Compound	Case	Method	Remark	Co 2p3/2 core-level binding energy relative to EF (calibrated against one experimental peak) [eV]
clean (0001) surface of cobalt	surface Co atom (bonded to 9 Co, and to Cl of the adsorbate; 0.1 Å above the adsorbate-free surface's top heavy atom; one of 3 alike) beside reacted AlMe2Cl (split into CH3Al (on Co), CH3 (on Co) and Cl (on Co)), θ = 1.19 nm⁻²	RPBE ΔSCF on r2SCAN+rVV10 geometries	its lab check passed, but had no case like this; its calibration, in a metal, may not carry over; other products may be lower; about the mean of a spin-split line	778.10